- (100)-oriented Mn$_{3}$Ga$_{2}$Al$_{2}$ surface [C2/m], 8.1-Å-thick slab: hybrid DFT (HSE06) calculated VBM–CBM gap 0.0 eV
- (110)-oriented Sc$_{2}$PdCu surface [P4/mmm], 9.2-Å-thick slab: DFT-PBEsol calculated VBM–CBM gap 0.0 eV
- (110)-oriented Ca$_{2}$ZnGa$_{6}$ surface [C2/m], 15.1-Å-thick slab: hybrid DFT (HSE06) calculated VBM–CBM gap 0.0 eV
- (110)-oriented SrPdTe surface [I4$_{1}$md], 9.4-Å-thick slab: optB88-vdW calculated VBM–CBM gap 0.5 eV
- Fr$_{4}$Na$_{3}$LiTe$_{4}$ [I$\bar{4}$2m]: r2SCANh calculated VBM–CBM gap 2.7 eV
- BaCuAs [I41md], (110) surface, 7.8 Å film: HISS calculated VBM–CBM gap 1.2 eV
- (100)-oriented bismuth(III) selenide surface [P2$_{1}$/m], 21.7-Å-thick slab: DFT (r2SCAN) calculated VBM–CBM gap 1.3 eV [measured: bulk Bi2Se3 (phase not stated): band gap 0.3 eV (direct)]
- Hf$_{2}$CBi [P6$_{3}$/mmc]: HSE12s calculated VBM–CBM gap 0.0 eV